Computed values

surface reaction SiH3CH3* → SiH2CH3* + H* on NiSi (111), Ni/Si-terminated, carrying 1.9 EtCp per nm² beforehand, supercell area of 1.54 nm² by optB88-vdW//rev-vdW-DF2 (remark: the same calculation in rev-vdW-DF2 missed its lab check on clean surfaces' barriers; no saddle was found on the path; it binds differently on the clean surface; the clean surface's cell may differ in width) -> peak energy shift ΔE_peak vs. the clean surface (proposed path, gas-referenced energies) -0.18 eV
α-cristobalite SiO2(101) with single silanols (one OH per surface Si) at 4.9 per nm², reaction O-Mn(EtCp)* + NH3 → O-Mn(NH2)* + EtCpH (co-reactant's ligand exchange; following O-H* + Mn(EtCp)2 → O-Mn(EtCp)* + EtCpH; the grafted Mn is bonded to one O and one OH of the surface), 1.63 nm² supercell by transition-state theory on HSE06-D3(BJ)//r²SCAN+rVV10 (remark: r2SCAN+rVV10 missed its lab check on barriers; a lower path may exist) -> log₁₀ of the rate of crossing the barrier from the gas, per free site, in s⁻¹, at p = 1 Torr and T = 200 °C -2.5, log₁₀ of the rate of crossing the barrier from the gas, per free site, in s⁻¹, at p = 1 Torr and T = 300 °C -1.7, log₁₀ of the rate of crossing the barrier from the gas, per free site, in s⁻¹, at p = 1 Torr and T = 400 °C -1.2, log10 of the surface reaction rate constant in s⁻¹, starting from the adsorbed state, at 100 °C -4.7, log10 of the surface reaction rate constant in s⁻¹, starting from the adsorbed state, at 200 °C -1.1, log10 of the surface reaction rate constant in s⁻¹, starting from the adsorbed state, at 300 °C 1.2
amorphous oxide of Ga and Zn in the atomic ratio 1:5, Zn atom (bonded to 4 O; 2.58 Å from the defect) at an O vacancy holding two H (charge +2; as one H on metal and a hydroxyl; the missing O was bonded to 2 Ga and 1 Zn; nearest metals Ga at 1.7 Å, Zn at 2.0 Å, Ga at 2.9 Å, Zn at 3.0 Å and Ga at 3.3 Å) by r²SCAN (remark: such values missed their lab check; a learned potential made the glass) -> ⁶⁷Zn NQCC (C_Q) 16.8 MHz, EFG asymmetry parameter η 0.71
amorphous phase of In-Ga-Zn-O with 1:1:2 cation stoichiometry, In atom (bonded to 6 O; 3.54 Å from the defect) at interstitial H (charge -1; as H on metal; nearest metals Zn at 1.6 Å, Zn at 1.9 Å, Ga at 2.5 Å, Zn at 2.6 Å and Ga at 3.0 Å) by HSE06 on r²SCAN geometries (remark: such values missed their lab check, which had only other elements; a learned potential made the glass; usually not the lowest form at this charge) -> indium-115 quadrupolar coupling C_Q -164 MHz
interstitial N in the stack Mo(110)/amorphous Al2O3/Mo(110), with 6.2 additional O/nm², 6.8 Å from the electrode's outer plane at interface 1, in the amorphous Al2O3, 8.9×10¹³ per cm² by r²SCAN (remark: one site in one model; includes a wider rearrangement of the stack; a lone defect's would differ; only one void was searched; not checked against measurements) -> E^f at EF of the metal electrode, vs. N2 molecules 1.85 eV
CH2CH2OH adsorbed on Ru(0001) precovered with 2.9 PF3 per nm², 1.02 nm² cell by optB88-vdW//rev-vdW-DF2 (remark: the same calculation in rev-vdW-DF2 missed its lab check on clean surfaces) -> formation energy relative to CH4(g), H2O(g) and H2(g) 1.04 eV, adsorption energy relative to that on the clean surface (positive = destabilized) -0.18 eV
amorphous oxide of In and Zn in the atomic ratio 1:5, O atom (bonded to 1 In and 4 Zn; 3.24 Å from the defect) at interstitial H (charge +1; as a hydroxyl; nearest metals Zn at 2.3 Å, Zn at 2.4 Å, In at 2.5 Å, In at 2.7 Å and Zn at 2.9 Å) by LAK on r²SCAN geometries (remark: such values missed their lab check; a learned potential made the glass; the sign means little, as η is near 1) -> ¹⁷O quadrupole coupling C_Q (eQV_zz/h) -2.73 MHz
ZrSi2 (space group Cmcm), C49 structure, axes c < a < b, in tension along [001], other stresses relaxed by r²SCAN (remark: past the first instability in r2SCAN) -> deformation energy ΔE at 25% strain in tension 463.5 meV atom⁻¹, deformation energy ΔE at 27.5% strain in tension 530.2 meV atom⁻¹
Li-Si co-doped wurtzite GaN with 12.5% Li and 25% Si on the cation sites, zero stress, one Ga30Si12Li6N48 SQS supercell, best unconstrained minimum-energy path found for switching 48 f.u. by HSE06 on r²SCAN+rVV10 geometries -> calculated band gap (at the transition state) 2.35 eV
amorphous phase of In-Ga-Zn-O with 3:2:1 cation stoichiometry, In atom (bonded to 5 O; 3.61 Å from the defect) at an O vacancy (charge +2; the missing O was bonded to 1 In, 1 Ga and 2 Zn; nearest metals In at 2.2 Å, Zn at 2.3 Å, Ga at 2.5 Å, Zn at 2.6 Å and In at 3.6 Å) by LAK on r²SCAN geometries (remark: such values missed their lab check, which had only other elements; a learned potential made the glass; includes a lasting rearrangement of the glass) -> indium-115 quadrupolar coupling C_Q -172 MHz
reaction CO* → C* + O* on Ru/Si-terminated CsCl-type RuSi(110) precovered with 14.4 Si per nm², supercell area of 0.97 nm² by RPBE//rev-vdW-DF2 (remark: not checked against measurements; an adsorbed state may be short-lived; the surface itself rearranges) -> surface reaction energy ΔE, each adsorbate in its own cell -1.71 eV
ordered Hf0.5Zr0.5O2 (space group Pc, monoclinic), (Y_Hf + C_O) complex, C1-symmetry defect of charge -1 at a 4-fold coordinated oxygen site, polar orthorhombic structure with alternating (001) layers of hafnium and zirconium by r²SCAN -> C–O bond length at the defect 1.576 Å, total spin magnetic moment 0 μB
NH3* + O* -> NH2* + OH* on Al/Cu-terminated θ CuAl2 (101) by r²SCAN+rVV10//rev-vdW-DF2 (remark: not checked against measurements) -> surface reaction energy ΔE, each adsorbate in its own cell 0.24 eV
InP (F-43m) at a substitutional Y doping level of 3.1×10²⁰ cm⁻³ (In-site dopant fraction x = 1.56%), non-SOC calculation, ordered array of charge-neutral dopants, undoped r2SCAN+rVV10 cell parameters by LAK on r²SCAN geometries (remark: not checked against measurements) -> mean position above Ev of the Y d level in the conduction band 2.76 eV, bottom of the Y d level in the conduction band, measured from the valence band maximum 2.55 eV, energy above the valence band edge of the top of the Y d level in the conduction band 2.90 eV, filling fraction of the Y d band within the conduction band 0.0 %, degree of localisation on Y of the Y d level in the conduction band 40 %
reaction SiN(C(CH3)(NCH(CH3)2))(CH(CH3)2)* → iPr-amd* + Si* on Co/Si-terminated CoSi2(110), iPr-amd: N,N'-diisopropylacetamidinate by r²SCAN+rVV10//rev-vdW-DF2 (remark: the same calculation in rev-vdW-DF2 missed its lab check) -> activation barrier relative to the adsorbed reactant 1.10 eV
bixbyite In2O3 (space group Ia-3), Ga on In's site next to W on In's site, charge +3, on the In site with 6 O at 2.13 to 2.23 Å by r²SCAN -> Bader effective charge of an individual O atom at a distance of 2.9 Å from the defect center -1.20 e, Bader effective charge of an individual In atom at a distance of 2.9 Å from the defect center 1.95 e, Bader effective charge of an individual In atom at a distance of 3.1 Å from the defect center 1.94 e, Bader effective charge of an individual O atom at a distance of 3.3 Å from the defect center -1.30 e, Bader effective charge of an individual O atom at a distance of 3.5 Å from the defect center -1.19 e, Bader effective charge of an individual O atom at a distance of 3.7 Å from the defect center -1.28 e